Computed values

r²SCAN+rVV10 predicts that HfVSe4 [C2/m, no. 12] has a plasma frequency of 1.89 eV, a root mean square (RMS) electron velocity on the Fermi surface of 3.62 ×10⁵ m/s, an electrical resistivity times electron MFP of 54.3 ×10⁻¹⁶ Ω m², a lowest Drude plasma frequency of 0.43 eV, a maximum plasma energy ħω_p of 2.48 eV and a ρλ along the most favorable axis of 32.2 ×10⁻¹⁶ Ω m².

r²SCAN predicts that Ti3Rh6Al [P21/m] has a plasma frequency of 2.20 eV, a root mean square (RMS) electron velocity on the Fermi surface of 2.18 ×10⁵ m/s, an electrical resistivity times electron MFP of 25.0 ×10⁻¹⁶ Ω m², a lowest Drude plasma frequency of 1.85 eV, a maximum plasma energy ħω_p of 2.60 eV and a ρλ along the most favorable axis of 17.9 ×10⁻¹⁶ Ω m².

r²SCAN predicts that YPt3Ga3 [R-3] has a plasma frequency of 2.89 eV, a root mean square (RMS) electron velocity on the Fermi surface of 4.73 ×10⁵ m/s, an electrical resistivity times electron MFP of 30.6 ×10⁻¹⁶ Ω m², a lowest Drude plasma frequency of 2.68 eV, a maximum plasma energy ħω_p of 2.99 eV and a ρλ along the most favorable axis of 29.3 ×10⁻¹⁶ Ω m².

r²SCAN gives Mg5RhPt4 [P4/mmm, no. 123] a plasma frequency of 4.70 eV, a root mean square (RMS) electron velocity on the Fermi surface of 6.58 ×10⁵ m/s, an electrical resistivity times electron MFP of 17.0 ×10⁻¹⁶ Ω m², a lowest Drude plasma frequency of 4.62 eV, a maximum plasma energy ħω_p of 4.87 eV and a ρλ along the most favorable axis of 15.3 ×10⁻¹⁶ Ω m².